[harmonic transition-state theory on optB88-vdW//rev-vdW-DF2] N2H4* → NH2NH* + H* on Ru(0001) with 1.3 chd per nm², 1.59 nm² cell, chd: 1,3-cyclohexadiene (remark: the same calculation in rev-vdW-DF2 missed its lab check on clean surfaces' barriers; the search may have missed a lower arrangement of the layer): log10 of the forward rate constant in s⁻¹ (200 °C) = 7.2, log10 of the forward rate constant in s⁻¹ (300 °C) = 8.3, log10 of the forward rate constant in s⁻¹ (400 °C) = 9.1, log10 of the backward rate constant in s⁻¹ (300 °C, per site at unit coverages) = 1.0
[r²SCAN on HSE06 geometries] zinc-blende gallium monoarsenide, Zr substitutional on Ga (Zr_Ga), charge 0, spin 1/2, about D2 symmetry, nucleus: As with 3 Ga at 2.44 to 2.45 Å and 1 Zr at 2.61 Å, 2.61 Å from the atom with the most spin, mean of 4 alike (remark: another electronic state than HSE06's; the isotropic part lacks core polarization; in a test radical the isotropic part was over 25% off the all-electron value): isotropic ⁷⁵As hyperfine coupling a = -36.3 MHz, axial ⁷⁵As hyperfine coupling b (A∥ = a + 2b) = -2.46 MHz
[HSE06//r²SCAN+rVV10] initially bare WO3(001) (monoclinic phase) + 5.5 HCl/nm² adsorbed, A = 1.08 nm² per surface cell: shift of the vacuum level from the unmodified surface (against the potential deep in the slab) = -0.08 eV
[DFT-PBEsol] bare Rh(111), band of the C-H stretch of CH bonded to two C and Ru (5 modes per cell) at the reacting site after the step RuCp2 → Ru(C5H5)* + C5H5*, 1.0 nm² cell (remark: not checked against measurements; the product may have lower forms): infrared intensity (per cell, field normal to the surface) = 1.2 km/mol
[DFT-r2SCAN] Cr-doped Σ11 (113)[1-10] symmetric tilt grain boundary in fcc Ir, solute swapped for an Ir atom 1.3 Å from the plane of the boundary, one per 0.86 nm² of boundary area (remark: this method missed its lab check): segregation energy from a substitutional site in bulk Ir (negative if bound) = 0.00 eV
[optB86b-vdW on r²SCAN geometries] AlCTa2 (space group No. 194), Mo diffusion via vacancies, occupying the Al lattice site, associated with a missing Al atom (remark: the same calculation in r2SCAN missed its lab check; diffusion in real samples may be far faster): activation energy of diffusion with equilibrium vacancies (against bulk Al) = 4.22 eV
[DFT-HSE06] ordered In0.25Al0.75As (space group No. 215), C substitutional on Al (C_Al), alloy with ordered site occupancies (remark: this method missed its lab check on levels): emission width at 300 K (hole capture at charge 0) = 0.25 eV
[PBEsol on HSE06 geometries] alpha-aluminum(III) oxide (space group No. 167), C–Mg complex (C_Al–Mg_Al), charge +1, spin 1/2, about C1 symmetry, nucleus: Al with 6 O at 1.86 to 1.96 Å, 1.91 Å from the atom with the most spin (remark: the isotropic part lacks core polarization): isotropic ²⁷Al hyperfine coupling a = -15.2 MHz, axial ²⁷Al hyperfine coupling b (A∥ = a + 2b) = 0.66 MHz
[r²SCAN on r²SCAN+rVV10 geometries] amorphous HfO2 with 6.7 F atoms/nm², surface O atom (bonded to 3 Hf, and to Al of the adsorbate; 3.1 Å below the adsorbate-free surface's top heavy atom) beside intact adsorbed AlMe3, adsorption density 0.84 nm⁻² (remark: one small patch, and a learned potential made the glass; the surface is metastable, as it has a lower form): Bader charge of O (ground state) = -1.47 e, Bader charge of O (with the core hole, counting its charge) = -0.89 e
[r²SCAN + transition-state theory with a kT/h prefactor] Ge dangling-bond centre with two Ge and one Si neighbours near the interface of SiO2 and relaxed Si0.25Ge0.75(001), 0.5 Å into the Si0.25Ge0.75 from interface 2, total charge 0, reaction: Ge-H + HF → Ge-F + H2 (remark: one path at one site in one model; not checked against measurements): log10 of the zero-point-corrected forward rate per second (at 125 °C) = -5.5, log10 of the zero-point-corrected forward rate per second (at 400 °C) = 2.3
[harmonic transition-state theory on rev-vdW-DF2] the reaction Al(CH3)2Cl* → Al(CH3)Cl* + CH3* on Al/Sc-terminated Al3Sc(111) precovered with 16.4 Al per nm², 1.16 nm² cell (remark: this method missed its lab check on clean surfaces' barriers; the saddle has no imaginary mode on a rigid slab; the surface itself rearranges; may be too fast, as any rise to the separated fragments isn't counted): log10 of the reaction probability per collision from the gas (300 °C) = 0.0
[r²SCAN+rVV10] pristine Mo(110), loss peak (mostly the scissor of CH2 bonded to C and three Mo) in the infrared difference spectrum (after less before, reacting groups only, field normal to the surface, 20 cm-1 line width) of the step Et* → CH2=CH2* + H* (earlier: Et is adsorbed alone), A_cell = 1.1 nm² (remark: not checked against measurements; the product may have lower forms): infrared intensity lost (per cell, as that of one line of the same height) = 1.1 km/mol
[harmonic transition-state theory on optB88-vdW//rev-vdW-DF2] surface reaction SiCl4* → SiCl3* + Cl* over Si-terminated CoSi2(111) with a preadsorbed Cl density of 9.0 per nm², lateral cell area: 1.12 nm² (remark: the same calculation in rev-vdW-DF2 missed its lab check on clean surfaces' barriers; the surface itself rearranges; the barrier may be too high, as the path starts above the reactants' lowest state; the saddle has no imaginary mode on a rigid slab; the layer rearranges into a higher form than its reference, and a lower one may exist; may include a further rebuilding of the surface; the saddle is mainly another motion than the bond's breaking; may be too fast, as any rise to the separated fragments isn't counted): log10 of the forward rate constant in s⁻¹ (200 °C) = -19.2, log10 of the forward rate constant in s⁻¹ (300 °C) = -13.8, log10 of the forward rate constant in s⁻¹ (400 °C) = -9.9
[DFT-r2SCAN] rhodium monosilicide (space group No. 62), Ir solute, chemical potentials bounded by the elemental phases or spontaneous vacancy formation, competing compounds not considered (remark: this method missed its lab check): equilibrium activation energy of diffusion by Rh vacancies, from its most stable site (Rh-rich) = 5.88 eV, equilibrium activation energy of diffusion by Rh vacancies, from its most stable site (Si-rich) = 4.19 eV
[HSE06 on r²SCAN geometries] amorphous InGaZnO_x (In/Ga/Zn molar ratio 1/1/2), Zn atom (bonded to 5 O at 2.01 to 2.28 Å), no defects, quench #8 (remark: such values missed their lab check; a learned potential made the glass): quadrupole coupling C_Q of ⁶⁷Zn = 7.8 MHz
[harmonic transition-state theory on rev-vdW-DF2] reaction Al(iPr-amd)I* → Al(iPr-amd)* + I* on Al-terminated NiAl(100), iPr-amd: N,N'-diisopropylacetamidinate (remark: this method missed its lab check on barriers; the barrier may be far too high, as the top wasn't joined to the reactant; no saddle, as the path falls straight to the products): log10 of the forward rate constant in s⁻¹ (200 °C) = 8.9, log10 of the forward rate constant in s⁻¹ (300 °C) = 9.6, log10 of the forward rate constant in s⁻¹ (400 °C) = 10.0, log10 of the backward rate constant in s⁻¹ (300 °C, per site at unit coverages) = 7.0
[PW6B95-D3(BJ)//ωB97X-D3(BJ)] gaseous IrO(EtCp)(CO) (remark: strong spin-orbit coupling is left out): energy of the triplet relative to the singlet = 34.0 kJ/mol
[DFT-r2SCAN] anatase titanium(IV) oxide, migration of the K interstitial, path: the lowest for long-range travel, charge +1 (remark: it may have changed its form; not checked against measurements): migration barrier at +2% biaxial strain in the (001) plane = 0.832 eV
[HSE06 ΔSCF on r²SCAN+rVV10 geometries] clean InP(110) surface, Si atom (bonded to 2 N and 2 C) of intact adsorbed SiMe2(NMe2)2, adsorption density 0.68 nm⁻² (remark: its lab check passed, but had no case like this): core-level Si 2p3/2 binding energy (from the vacuum level of the adsorbate-free surface, calibrated to one measured line) = 106.27 eV
[BEEF-vdW on rev-vdW-DF2 geometries] bare rutile GeO2(110), ordered monolayer of the phosphonic acid C12H27O3P (R-PO(OH)2 → RPO3H* + H*, R = dodecyl, H* on a surface anion), 3.74 molecules per nm², 2 per cell (remark: this kind of calculation missed its lab check; sensitive to the slab's thickness; such changes were mostly too negative): change in work function on coating (the step in the vacuum level, with no band bending) = -2.01 eV
[r²SCAN+rVV10] hydroxylated α-cristobalite SiO2(101) (single silanols, 4.9 OH/nm²), band of the O-H stretch of weakly hydrogen-bonded OH2 bonded to Y (one mode per cell) at the reacting site after the step Y-O-H* + HfCl4 → Y-O-HfCl3* + HCl (earlier: YCp3 binds at O-H and loses Cp as CpH, then H2O replaces the grafted group's Cp with OH, releasing CpH (twice)), A_cell = 1.6 nm² (remark: such values missed their lab check in r2SCAN+rVV10; one OH had gained or lost an atom beforehand, which the equation doesn't show; the product may have lower forms; rough for a hydrogen-bonded group): anharmonic wavenumber (Morse estimate) = 3443 cm-1
[DFT-r2SCAN] V_O + S near the interface of a-La2O3 on a-SiO2, 0.5 Å into the a-La2O3 from interface 1 (remark: one site in one model; a nearby site is lower; a lower state of another sort isn't counted; a lower structure may be missing; includes a wider rearrangement of the stack; not checked against measurements): binding energy (positive if bound) relative to a free S atom (charge +2 before and after) = 5.24 eV, binding energy (positive if bound) relative to a free S atom (Fermi level at the VBM of amorphous La2O3) = 5.24 eV
[LDA on r²SCAN+rVV10 geometries] vacuum-separated Hf0.5Zr0.5O2 (001) slab containing 6 cation layers and constructed from the monoclinic structure (space group P21/c), Hf and Zr in alternate planes, 2×1 cell, bare, doped with 1 Ti for Hf per 53 Å² cell, dopants in the second cation layer at the face with the lower vacuum level before doping (remark: the same calculation in r2SCAN+rVV10 missed its lab check): segregation energy from the film's middle (negative if favorable) = -0.083 eV per Ti
[r²SCAN on r²SCAN+rVV10 geometries] vitreous GeSe2, reaction Se-Se + CH3OH → Se-OCH3 + H-Se of one molecule with one Se-Se bond, representative 2.35 Å Se–Se bond, attacked Se with 1 Se + 1 Ge neighbours, leaving Se with 1 Se + 1 Ge at 97° to the bond (remark: barely checked against measurements; a learned potential made the glass; probably about 0.2 eV too low, to judge by coupled cluster on molecules; includes a lasting rearrangement of the glass): transition-state energy (relative to the free gas and the empty glass) = 2.45 eV
[ωB97X-D3(BJ)] the product complex of the gas-phase silylation IrCl3 + SiHCl3 → Ir(SiCl3)Cl2 + HCl, triplet: H-Cl distance (bond that the reaction forms) = 1.30 Å, H-Cl Mayer bond order (bond that the reaction forms) = 0.91
[DFT-HSE06] magnesium monoxide (space group No. 225), Zr substitutional on Mg (Zr_Mg), charge 0, spin 1, about D4h symmetry, nucleus: O with 6 Mg at 2.10 to 2.11 Å, 3.64 Å from the atom with the most spin, mean of 8 alike: principal ¹⁷O hyperfine value (smallest in size) = 0.00 MHz, principal ¹⁷O hyperfine value (middle in size) = -0.06 MHz, principal ¹⁷O hyperfine value (largest in size) = -0.78 MHz, core-polarization part of the isotropic ¹⁷O hyperfine coupling = 0.04 MHz
[DFT-PBEsol] B transport along the coincidence interface of Cu(111) with Ru(0001), 13:12 coincidence cell, rotation angle 16.1°, Ru strained by -2.7% and -2.7% (remark: the same calculation in r2SCAN missed its lab check; an idealized interface): segregation energy from its most stable site in bulk Cu (negative if bound) = -1.62 eV
[B3LYP-D4/C-PCM] aqueous cleavage of the Si-H bond of Si(OH)3-H by F⁻ with NH4⁺, with 3 extra water molecules treated explicitly, 1 mol L⁻¹ preassembled etchant, via an associative pathway (remark: this method missed its lab check): Gibbs energy rise at 25 °C (between the two points that set ωB97M-V's barrier) = 89.4 kJ/mol
[DFT-HSE06] β-trisilicon tetranitride, Pd substitutional on Si (Pd_Si), charge +1, spin 1/2, about Cs symmetry, nucleus: N with 2 Si at 1.75 Å and 1 Pd at 1.98 Å, 1.98 Å from the atom with the most spin: isotropic ¹⁴N hyperfine coupling a = 2.51 MHz, axial ¹⁴N hyperfine coupling b (A∥ = a + 2b) = 8.60 MHz, quadrupole coupling eQVzz/h of ¹⁴N = 4.09 MHz, field-gradient asymmetry η = 0.78, net spin on the atom (in its Voronoi cell) = 0.132 electrons, net s spin on the atom (in its PAW sphere) = 0.003 electrons
[RPBE//rev-vdW-DF2] atomic Cl adsorbed on Ni/Si-terminated NiSi(111) precovered with 1.9 dmap per nm², 1.54 nm² cell, dmap: 1-dimethylamino-2-propoxide (remark: the same calculation in rev-vdW-DF2 missed its lab check on clean surfaces; the layer has a lower arrangement that the search missed): adsorption energy (negative if bound) = -3.26 eV
[r²SCAN on HSE06 geometries] h-BN (space group P63/mmc), C on N's site next to Si on B's site, at the measured lattice, charge +1, spin 1/2, about Cs symmetry, nucleus: B with 2 N at 1.43 to 1.44 Å and 1 C at 1.51 Å, 1.51 Å from the atom with the most spin, mean of 2 alike: quadrupole coupling eQVzz/h of ¹¹B = 4.09 MHz, net spin on the atom (in its Voronoi cell) = 0.019 electrons
[r²SCAN+rVV10] near-interface W vacancy in the amorphous HfO2/monolayer WSe2 stack, depth 3.2 Å in the WSe2 monolayer from interface 2, 6 Se neighbours (remark: one site in one model; the carrier is trapped on other atoms nearby; the same calculation in HSE06 missed its lab check): transition level above valence band of monolayer WSe2 (0/-1) = 0.17 eV